Computed values

Formula	Case	Functional	Remark	Result
Ge-site-doped SiGe (F-43m) with 3.7×10²⁰ N atoms per cm³ (1.56% of that sublattice)	ordered alloy, neutral dopants in a periodic supercell, undoped r2SCAN lattice parameters, 3m site symmetry, without SOC	TASK on r²SCAN geometries	not checked against measurements	band velocity relative to the undoped band's (corrected for the array's band folding, conduction band, at the level that one electron per dopant would reach) 0.76; spectral weight kept by the unfolded band (conduction band, at the level that one electron per dopant would reach) 56 %; share of the band on N (conduction band, at the level that one electron per dopant would reach) 1.4 %; share of the band on the replaced atom before doping (conduction band, at the level that one electron per dopant would reach) 0.8 %
4H-SiC (P63mc) with Al on 0.781% of the Si sites (3.8×10²⁰ cm⁻³)	periodic array of neutral dopants, site beside 4 C (hexagonal), at the undoped r2SCAN lattice, site symmetry 3m, no spin-orbit coupling	TASK on r²SCAN geometries	not checked against measurements; another form is close in energy, and other methods may prefer it	band velocity relative to the undoped band's (corrected for the array's band folding, at the Fermi surface) 0.96; spectral weight kept by the unfolded band (at the Fermi surface) 72 %; share of the band on Al (at the Fermi surface) 1.7 %; share of the band on the replaced atom before doping (at the Fermi surface) 0.2 %
InGaZnO4 (R3m) with Zr on 11.1% of the Ga sites (1.4×10²¹ cm⁻³)	crystal with Ga and Zn in separate layers, periodic array of neutral dopants, at the undoped r2SCAN lattice, no spin-orbit coupling	r2SCAN	not checked against measurements	band velocity relative to the undoped band's (corrected for the array's band folding, at the Fermi surface) 0.99; spectral weight kept by the unfolded band (at the Fermi surface) 96 %; share of the band on Zr (at the Fermi surface) 1.0 %; share of the band on the replaced atom before doping (at the Fermi surface) 1.8 %
3C-SiC (F-43m) with Al on 3.7% of the C sites (1.8×10²¹ cm⁻³)	periodic array of neutral dopants, at the undoped r2SCAN lattice, no spin-orbit coupling	TASK on r²SCAN geometries	not checked against measurements	band velocity relative to the undoped band's (corrected for the array's band folding, valence band, at the level that one hole per dopant would reach) 0.67; spectral weight kept by the unfolded band (valence band, at the level that one hole per dopant would reach) 63 %; share of the band on Al (valence band, at the level that one hole per dopant would reach) 1.5 %; share of the band on the replaced atom before doping (valence band, at the level that one hole per dopant would reach) 2.7 %
ZnO (P63mc) with Hf on 2.08% of the Zn sites (8.8×10²⁰ cm⁻³)	periodic array of neutral dopants, at the undoped r2SCAN lattice, no spin-orbit coupling	TASK on r²SCAN geometries	not checked against measurements	band velocity relative to the undoped band's (corrected for the array's band folding, at the Fermi surface) 0.99; spectral weight kept by the unfolded band (at the Fermi surface) 98 %; share of the band on Hf (at the Fermi surface) 0.9 %; share of the band on the replaced atom before doping (at the Fermi surface) 0.9 %
P-site-doped InP (F-43m) with 7.3×10²⁰ C atoms per cm³ (3.7% of that sublattice)	neutral dopants in a periodic supercell, lattice constants fixed at the undoped r2SCAN+rVV10 values, without SOC	HSE06 on r²SCAN geometries	not checked against measurements	band velocity relative to the undoped band's (corrected for the array's band folding, at the Fermi surface) 0.99; spectral weight kept by the unfolded band (at the Fermi surface) 98 %; share of the band on C (at the Fermi surface) 3.1 %; share of the band on the replaced atom before doping (at the Fermi surface) 2.7 %
InP (F-43m) with Be on 3.7% of the In sites (7.3×10²⁰ cm⁻³)	periodic array of neutral dopants, at the undoped r2SCAN+rVV10 lattice, no spin-orbit coupling	r2SCAN	not checked against measurements	band velocity relative to the undoped band's (corrected for the array's band folding, at the Fermi surface) 0.97; spectral weight kept by the unfolded band (at the Fermi surface) 98 %; share of the band on Be (at the Fermi surface) 0.5 %; share of the band on the replaced atom before doping (at the Fermi surface) 1.0 %
1.85 at.% As-substituted Ge (Fd-3m, impurity density 8.1×10²⁰ cm⁻³)	periodic dopants in the neutral charge state, undoped r2SCAN lattice vectors, spin-orbit effects omitted, bottom of the conduction band taken at L	HSE06 on r²SCAN geometries	not checked against measurements	band velocity relative to the undoped band's (corrected for the array's band folding, at the Fermi surface) 0.99; spectral weight kept by the unfolded band (at the Fermi surface) 90 %; share of the band on As (at the Fermi surface) 6.8 %; share of the band on the replaced atom before doping (at the Fermi surface) 1.9 %
InP (F-43m) with Be on 1.56% of the In sites (3.1×10²⁰ cm⁻³)	periodic array of neutral dopants, at the undoped r2SCAN+rVV10 lattice, no spin-orbit coupling	r2SCAN	not checked against measurements	band velocity relative to the undoped band's (corrected for the array's band folding, at the Fermi surface) 0.98; spectral weight kept by the unfolded band (at the Fermi surface) 98 %; share of the band on Be (at the Fermi surface) 0.2 %; share of the band on the replaced atom before doping (at the Fermi surface) 0.4 %
Sn-substituted InGaZnO₄ (R3m, 25% of the In sublattice, 3.1×10²¹ cm⁻³)	crystalline, Ga and Zn in distinct layers, ordered neutral dopants, lattice constants fixed at pristine r2SCAN values, SOC neglected	HSE06 on r²SCAN geometries	not checked against measurements	band velocity relative to the undoped band's (corrected for the array's band folding, at the Fermi surface) 1.05; spectral weight kept by the unfolded band (at the Fermi surface) 93 %; share of the band on Sn (at the Fermi surface) 11 %; share of the band on the replaced atom before doping (at the Fermi surface) 5.7 %
Tl-doped In₂O₃ (Ia-3, 6.25% of In sites substituted, 1.9×10²¹ cm⁻³)	ordered neutral dopants, site CN = 6 (O neighbors), undoped-host lattice (r2SCAN), site sym. 2, w/o SOC	TASK on r²SCAN geometries	not checked against measurements; another form is close in energy, and other methods may prefer it	band velocity relative to the undoped band's (corrected for the array's band folding, conduction band, at the level that one electron per dopant would reach) 0.90; spectral weight kept by the unfolded band (conduction band, at the level that one electron per dopant would reach) 66 %; share of the band on Tl (conduction band, at the level that one electron per dopant would reach) 27 %; share of the band on the replaced atom before doping (conduction band, at the level that one electron per dopant would reach) 3.3 %
antimony-doped Si₃Ge (P-4m2) containing 7.5×10²⁰ cm⁻³ of substitutional Sb_Si (2.08% of that sublattice)	ordered alloy, periodic array of neutral dopants, site beside 2 Si and 2 Ge, at the undoped r2SCAN lattice, site symmetry mm2, no spin-orbit coupling	LAK on r²SCAN geometries	not checked against measurements; another form is close in energy, and other methods may prefer it	band velocity relative to the undoped band's (corrected for the array's band folding, at the Fermi surface) 0.99; spectral weight kept by the unfolded band (at the Fermi surface) 98 %; share of the band on Sb (at the Fermi surface) 5.1 %; share of the band on the replaced atom before doping (at the Fermi surface) 1.5 %
In-doped ZnO (P63mc, 1.39% of Zn sites substituted, 5.9×10²⁰ cm⁻³)	periodic charge-neutral doping, pristine r2SCAN lattice constants, SOC not included	r2SCAN	not checked against measurements	band velocity relative to the undoped band's (corrected for the array's band folding, at the Fermi surface) 0.99; spectral weight kept by the unfolded band (at the Fermi surface) 95 %; share of the band on In (at the Fermi surface) 4.9 %; share of the band on the replaced atom before doping (at the Fermi surface) 0.6 %
SnO₂:Zr (P42/mnm, 3.12% of Sn sites, [Zr] = 8.6×10²⁰ cm⁻³)	periodic charge-neutral doping, pristine r2SCAN lattice constants, SOC not included	r2SCAN	not checked against measurements	band velocity relative to the undoped band's (corrected for the array's band folding, conduction band, at the level that one electron per dopant would reach) 0.98; spectral weight kept by the unfolded band (conduction band, at the level that one electron per dopant would reach) 96 %; share of the band on Zr (conduction band, at the level that one electron per dopant would reach) 0.3 %; share of the band on the replaced atom before doping (conduction band, at the level that one electron per dopant would reach) 1.7 %
H-substituted InGaZnO₄ (R3m, 2.78% of the O sublattice, 1.4×10²¹ cm⁻³)	crystal with Ga and Zn in separate layers, periodic array of neutral dopants, site beside 1 Ga and 3 Zn, at the undoped r2SCAN lattice, site symmetry m, no spin-orbit coupling	HSE06 on r²SCAN geometries	not checked against measurements	band velocity relative to the undoped band's (corrected for the array's band folding, at the Fermi surface) 0.93; spectral weight kept by the unfolded band (at the Fermi surface) 90 %; share of the band on H (at the Fermi surface) 0.6 %; share of the band on the replaced atom before doping (at the Fermi surface) 1.2 %
N-doped SiGe (F-43m, 6.25% of Si sites substituted, 1.5×10²¹ cm⁻³)	ordered alloy, periodic dopants in charge state q = 0, undoped lattice parameters from r2SCAN, w/o SOC	HSE06 on r²SCAN geometries	not checked against measurements; its carriers are neither clearly free nor bound	band velocity relative to the undoped band's (corrected for the array's band folding, conduction band, at the level that one electron per dopant would reach) 0.87; spectral weight kept by the unfolded band (conduction band, at the level that one electron per dopant would reach) 68 %; share of the band on N (conduction band, at the level that one electron per dopant would reach) 7.3 %; share of the band on the replaced atom before doping (conduction band, at the level that one electron per dopant would reach) 3.0 %
P-doped InAs (F-43m, 6.25% of As sites substituted, 1.1×10²¹ cm⁻³)	neutral dopants in a periodic supercell, lattice constants fixed at the undoped r2SCAN+rVV10 values, without SOC	HSE06 on r²SCAN geometries	not checked against measurements	band velocity relative to the undoped band's (corrected for the array's band folding, conduction band, at the level that one electron per dopant would reach) 1; spectral weight kept by the unfolded band (conduction band, at the level that one electron per dopant would reach) 100 %; share of the band on P (conduction band, at the level that one electron per dopant would reach) 3.3 %; share of the band on the replaced atom before doping (conduction band, at the level that one electron per dopant would reach) 3.0 %
Sn-doped GaN (P63mc, 2.08% of Ga sites substituted, 9.2×10²⁰ cm⁻³)	periodic charge-neutral doping, pristine r2SCAN lattice constants, SOC not included	LAK on r²SCAN geometries	not checked against measurements	band velocity relative to the undoped band's (corrected for the array's band folding, at the Fermi surface) 0.95; spectral weight kept by the unfolded band (at the Fermi surface) 81 %; share of the band on Sn (at the Fermi surface) 7.5 %; share of the band on the replaced atom before doping (at the Fermi surface) 0.8 %
P63mc GaN containing 2.7×10²¹ cm⁻³ of O_N substitutional defects (6.25% of N sites)	periodic charge-neutral doping, pristine r2SCAN lattice constants, SOC not included	LAK on r²SCAN geometries	not checked against measurements	band velocity relative to the undoped band's (corrected for the array's band folding, at the Fermi surface) 1.04; spectral weight kept by the unfolded band (at the Fermi surface) 81 %; share of the band on O (at the Fermi surface) 8.8 %; share of the band on the replaced atom before doping (at the Fermi surface) 4.0 %
3C-SiC:Ge (F-43m, [Ge] = 1.5×10²¹ cm⁻³, 3.12% of C sites)	periodic charge-neutral doping, pristine r2SCAN lattice constants, SOC not included	r2SCAN	not checked against measurements	band velocity relative to the undoped band's (corrected for the array's band folding, conduction band, at the level that one electron per dopant would reach) 1; spectral weight kept by the unfolded band (conduction band, at the level that one electron per dopant would reach) 91 %; share of the band on Ge (conduction band, at the level that one electron per dopant would reach) 2.6 %; share of the band on the replaced atom before doping (conduction band, at the level that one electron per dopant would reach) 0.9 %
β-Ga2O3 (C2/m) with Hf on 1.67% of the Ga sites (6.3×10²⁰ cm⁻³)	periodic array of neutral dopants, site beside 6 O, at the undoped r2SCAN lattice, no spin-orbit coupling	LAK on r²SCAN geometries	not checked against measurements	band velocity relative to the undoped band's (corrected for the array's band folding, at the Fermi surface) 0.99; spectral weight kept by the unfolded band (at the Fermi surface) 99 %; share of the band on Hf (at the Fermi surface) 0.5 %; share of the band on the replaced atom before doping (at the Fermi surface) 0.9 %
Ge-site-doped SiGe (F-43m) with 7.3×10²⁰ Sn atoms per cm³ (3.12% of that sublattice)	ordered alloy, periodic dopants in charge state q = 0, undoped lattice parameters from r2SCAN, w/o SOC	r2SCAN	not checked against measurements	band velocity relative to the undoped band's (corrected for the array's band folding, conduction band, at the level that one electron per dopant would reach) 1; spectral weight kept by the unfolded band (conduction band, at the level that one electron per dopant would reach) 98 %; share of the band on Sn (conduction band, at the level that one electron per dopant would reach) 1.7 %; share of the band on the replaced atom before doping (conduction band, at the level that one electron per dopant would reach) 1.6 %
InAs (F-43m) with Ge on 6.25% of the As sites (1.1×10²¹ cm⁻³)	periodic array of neutral dopants, at the undoped r2SCAN+rVV10 lattice, no spin-orbit coupling	r2SCAN	not checked against measurements	band velocity relative to the undoped band's (corrected for the array's band folding, at the Fermi surface) 1.04; spectral weight kept by the unfolded band (at the Fermi surface) 75 %; share of the band on Ge (at the Fermi surface) 13 %; share of the band on the replaced atom before doping (at the Fermi surface) 4.5 %
W-site-doped 2H-WSe₂ (P63/mmc) with an atomic ratio V/(W + V) of 2% (3.2×10²⁰ cm⁻³)	non-SOC calculation, bulk layered phase, ordered array of charge-neutral dopants, undoped lattice constants from r2SCAN+rVV10	TASK on r²SCAN+rVV10 geometries	not checked against measurements	band velocity relative to the undoped band's (corrected for the array's band folding, at the Fermi surface) 0.94; spectral weight kept by the unfolded band (at the Fermi surface) 73 %; share of the band on V (at the Fermi surface) 12 %; share of the band on the replaced atom before doping (at the Fermi surface) 1.4 %